DFT results

| Crystal | Space group | Functional | V/N [A^3/atom] |
|---|---|---|---|
| CaMgSi₂P₄ | I4̄, No. 82 | PET-OMat-S (machine-learned potential) | 21.5 |
| W₂O₂I₇Br | P1, No. 1 | BEEF-vdW | 35.3 |